Simulation summary

r2SCAN gives the (10-10) surface of ScRuIn (P-62m, hexagonal) (4.4-Å-thick slab) an average nearest-neighbour interatomic distance of 2.598 Å, a film thickness t from the outermost nuclear positions of 3.662 Å and a shortest interatomic distance of 2.550 Å.

r²SCAN+rVV10 predicts that Pd_{Ca} (10-fold site) in Ca3SiO (Imma, orthorhombic) (site fraction 1/18) has a substitutional energy of 2.07 eV.

HSE06 predicts that the (1 1 0) surface of Sc3CoZn2 (P4/mmm, tetragonal) (6.8-Å-thick slab) (remark: doubtful) has a work function of 3.80 eV.

PBEsol predicts that V_{Ga}^{×} (site 3 of 3) in Ga3Al3N5P (Cm, monoclinic) (36-atom host supercell) has a density of states within about 0.4 eV of the Fermi energy of 0.240 states/eV per atom.

PBEsol predicts that the (11-20) surface of PdNiCuIn2 (P3m1, trigonal) (6.4-Å-thick slab) has a work function of 4.52 eV.

PET-OMat-S (machine-learned potential) predicts that Pd_{Ti} in 1T-TiS2 (site fraction 1/9) (remark: doubtful: it includes the strain energy of another functional's geometry) has a substitutional energy of 3.72 eV.

r2SCAN predicts that a thin (001)-oriented layer of SrIrIn2 (slab thickness of about 8 Å) has a work function of 3.77 eV.

HSE06 gives V_{Sr}^{×} (next to 4 Br and 2 Sb) in Sr4SbBr5 (C2/m, monoclinic) (30-atom supercell, elemental reference states) a formation energy of 3.92 eV.

r2SCAN predicts that Cu_{Pd}^{×} (8-fold site) in Pd3AgCu2 (P4/mmm, tetragonal) (24-atom supercell, elemental reference states) has a formation energy of 0.02 eV.

r2SCAN predicts that a (100) film of Ta8Pd (about 10 Å thick, with Ti for the outermost Ta) has a density of states within about 0.2 eV of the Fermi energy of 0.978 states/eV per atom and an electron spin polarization in an energy window around EF of 11.06 %.

DD-RSH-CAM predicts that Cd5ZnSe2Te4 (P3m1) has a calculated widest DOS gap near the Fermi level EF of 1.406 eV and a calculated highest occupied to lowest unoccupied eigenvalue gap of 1.406 eV.

PBEsol predicts that V6Ga2C (I4/mmm, tetragonal) has a mean atomic volume of 12.5 Å³/atom.